DFT results

- WS₂ containing 10^20.7 Nb atoms/cm³, grown at 900 °C and anion richness 1 (0 = anion-poor, 1 = anion-rich): HSE06 defect energies with mass action (remark: an upper limit) log10 of the compensating charge concentration in cm⁻³ 12
- WSe₂ containing 10^20 Nb atoms/cm³, grown at 1100 °C and anion richness 0.65 (0 = anion-poor, 1 = anion-rich): VASP (PBEsol with hybrid band edges) (remark: an upper limit) log10 of the compensating charge concentration in cm⁻³ 12
- Ge, doped with 10^18 cm⁻³ Ga, grown at 900 °C: VASP (PBEsol with hybrid band edges) (remark: an upper limit) log10 of the compensating charge concentration in cm⁻³ 12
- SnS, doped with 10^18.4 cm⁻³ Na, grown at 300 °C with anion share 1: HSE (33% exact exchange) defect energies in mass action (remark: an upper limit) log10 of the compensating charge concentration in cm⁻³ 12
- boron-doped diamond (C) with [B] = 10^19.3 cm⁻³ grown at 1500 °C: HSE (25% exact exchange, 33% in cubic BN) defect energies in mass action (remark: an upper limit) log10 of the compensating charge concentration in cm⁻³ 12